First-principles data

Compound & System & Functional & Remark & Removal energy of the most easily removed site found, with surface species providing any ligands [eV] \\
\hline
clean (2×2) adatom-reconstructed Si(111) surface, with rest atoms, after uptake of 10.4 H atoms/nm² & removal of one surface atom as SiH2(g), in-plane supercell area: 1.53 nm2 & rev-vdW-DF2//r2SCAN+rVV10 & not checked against measurements; a rebuilt layer, which a real surface needn't reach; an upper bound & 2.78 \\
initially bare cubic TaN(100), after replacing 7.8 N per nm² by O & removal of one surface atom as TaO2(g), in-plane supercell area: 0.77 nm2 & RPBE//r2SCAN+rVV10 & not checked against measurements; a rebuilt layer, which a real surface needn't reach; an upper bound; the starting surface has a lower form & 7.39 \\
InP(110) surface carrying 4.1 adsorbed hydrogen atoms per nm², with no adsorbates beforehand & removal of one surface atom as PH3(g), in-plane supercell area: 1.47 nm2 & r2SCAN+rVV10 & not checked against measurements; an upper bound & 1.54 \\
hydroxylated m-HfO2(001) (7.6 bridging OH/nm²) after adsorption of 3.8 HF/nm² & removal of one surface atom as HfF4(g), in-plane supercell area: 1.05 nm2 & rev-vdW-DF2//r2SCAN+rVV10 & not checked against measurements; an upper bound & 5.43 \\
initially bare Al(111), after adsorbing 7.3 O per nm² & removal of one surface atom as Al(g), 0.83 nm² cell & r2SCAN+rVV10 & not checked against measurements; an upper bound & 4.84 \\
4H-SiC(0001), with one H on each top Si atom, after adsorbing 2.0 O per nm² & removal of one surface atom as SiO(g), in-plane supercell area: 0.98 nm2 & r2SCAN+rVV10 & not checked against measurements; a rebuilt layer, which a real surface needn't reach; an upper bound; on the hexagonally stacked one of this polytype's two terraces & 7.02 \\
F-covered Cu(110) at a coverage of 2.8 F atoms/nm², starting from the clean surface & removal of one surface atom as CuF(g), in-plane supercell area: 0.72 nm2 & r2SCAN+rVV10 & not checked against measurements; an upper bound & 4.48 \\
F-covered W(110) at a coverage of 1.2 F atoms/nm², starting from the clean surface & removal of one surface atom as W(g), in-plane supercell area: 0.85 nm2 & RPBE//r2SCAN+rVV10 & not checked against measurements; an upper bound & 8.83 \\
F-covered Mo(110) at a coverage of 3.6 F atoms/nm², starting from the clean surface & removal of one surface atom as Mo(g), in-plane supercell area: 0.84 nm2 & rev-vdW-DF2//r2SCAN+rVV10 & not checked against measurements; an upper bound & 7.76 \\
GaAs(110) surface carrying 4.4 adsorbed chlorine atoms per nm², with no adsorbates beforehand & removal of one surface atom as GaCl3(g), in-plane supercell area: 1.35 nm2 & rev-vdW-DF2//r2SCAN+rVV10 & not checked against measurements; a rebuilt layer, which a real surface needn't reach; an upper bound & 2.73 \\
initially bare Si0.5Ge0.5(100), with buckled dimers (p(2×2)), after adsorbing 6.5 Br per nm² & removal of one surface atom as SiBr4(g), 1.23 nm² cell & HSE06//r2SCAN+rVV10 & not checked against measurements; an upper bound; one random arrangement of the alloy & 3.35 \\
initially bare Ru(0001), after adsorbing 11.9 Br per nm² & removal of one surface atom as RuBr4(g), 0.76 nm² cell & rev-vdW-DF2//r2SCAN+rVV10 & not checked against measurements; a rebuilt layer, which a real surface needn't reach; an upper bound & 1.56 \\
initially bare α-quartz SiO2(0001), closed by siloxane bridges, after replacing 2.8 O per nm² by 2 F each & removal of one surface atom as SiF4(g), 1.44 nm² cell & r2SCAN+rVV10 & not checked against measurements; a rebuilt layer, which a real surface needn't reach; an upper bound & 1.68 \\
initially unmodified, bare monoclinic ZrO2(-111) in which 1.5 O per square nanometre have each given way to 2 F & removal of one surface atom as ZrF4(g), in-plane supercell area: 1.33 nm2 & r2SCAN+rVV10 & not checked against measurements; an upper bound & 7.96 \\
hydroxyl-terminated bixbyite Y2O3(111) (3.1 bridging OH nm⁻²) with an additional 3.1 HF nm⁻² adsorbed & removal of one surface atom as YF3(g), in-plane supercell area: 1.94 nm2 & r2SCAN+rVV10 & not checked against measurements; a rebuilt layer, which a real surface needn't reach; an upper bound & 7.48 \\
restructured amorphous InGaZnO4 surface bearing OH groups following uptake of 3.4 HCl per nm² & removal of one surface atom as H2O(g), in-plane supercell area: 1.16 nm2 & HSE06//r2SCAN+rVV10 & not checked against measurements; a rebuilt layer, which a real surface needn't reach; an upper bound; one patch of a glass that a learned potential made & 0.87 \\
hydroxylated rutile SnO2(110), with 4.7 terminal OH and 4.7 bridging OH per nm², after adsorbing 6.2 HCl per nm² & removal of one surface atom as H2O(g), 1.29 nm² cell & RPBE//r2SCAN+rVV10 & not checked against measurements; an upper bound; sensitive to the slab's thickness & 0.60 \\
initially bare anatase TiO2(101), after replacing 2.6 O per nm² by 2 Br each & removal of one surface atom as TiBr4(g), 1.16 nm² cell & rev-vdW-DF2//r2SCAN+rVV10 & not checked against measurements; an upper bound & 5.35 \\
β-Si3N4(0001) (6.0 NH2/nm², 6.0 NH/nm²) after uptake of 4.0 HCl/nm² & removal of one surface atom as NH3(g), in-plane supercell area: 1.50 nm2 & r2SCAN+rVV10 & not checked against measurements; an upper bound & 0.62 \\
bare 2×1-reconstructed diamond(100), dimers symmetric, following fluorine adsorption to 19.8 × 10¹⁴ cm⁻² & removal of one surface atom as CF2(g), in-plane supercell area: 1.01 nm2 & r2SCAN+rVV10 & not checked against measurements; a rebuilt layer, which a real surface needn't reach; an upper bound; r2SCAN+rVV10's magnetism here may be an artefact; this coverage is unstable against its neighbours, or a lower structure was missed & 1.36 \\
S-covered Ni(100) at a coverage of 12.5 S atoms/nm², starting from the clean surface & removal of one surface atom as Ni(g), in-plane supercell area: 0.96 nm2 & r2SCAN+rVV10 & not checked against measurements; a rebuilt layer, which a real surface needn't reach; an upper bound; this coverage is unstable against its neighbours, or a lower structure was missed & 5.43 \\
NiAl(110) surface carrying 4.3 adsorbed iodine atoms per nm², with no adsorbates beforehand & removal of one surface atom as AlI3(g), in-plane supercell area: 0.92 nm2 & RPBE//r2SCAN+rVV10 & not checked against measurements; an upper bound & 2.70 \\
pristine AlN(10-10) after adsorption of 4.3 HCl/nm² & removal of one surface atom as AlCl3(g), in-plane supercell area: 0.93 nm2 & rev-vdW-DF2//r2SCAN+rVV10 & not checked against measurements; an upper bound & 6.94 \\
(0001) surface of α-Al2O3 with 2.9 HCl per nm² adsorbed on the clean surface & removal of one surface atom as AlCl3(g), in-plane supercell area: 1.37 nm2 & rev-vdW-DF2//r2SCAN+rVV10 & not checked against measurements; an upper bound & 7.10 \\